Simulation summary

1. orthorhombic ordered Mg0.5Zn0.5O (Pmn21), neutral Mg vacancy, +0.8% biaxial strain in the (001) plane (hexagonal {0001}), 32-atom supercell: PBEsol+D3(BJ) net spin moment of the cell 2 μB, largest spin moment on one atom 0.488 μB
2. tetragonal ordered BaZr0.5Ti0.5O3 (P4mm), F on the O site (next to 2 Zr), 1 in every 24 substituted: RPBE (remark: doubtful) net spin moment of the cell 0.258 μB, largest spin moment on one atom 0.048 μB
3. orthorhombic GaAl2B2As5 (Imm2), neutral Al vacancy (site 2 of 2), simulation box of 50 atoms: PBEsol (remark: doubtful) net spin moment of the cell 0.215 μB, largest spin moment on one atom 0.027 μB
4. zinc-blende GaP (F-43m), neutral Ga vacancy, 32-atom cell: PBE (remark: doubtful: the moment doesn't fit the electron count, so bands are partly filled on this k-mesh) net spin moment of the cell 1.877 μB, largest spin moment on one atom 0.135 μB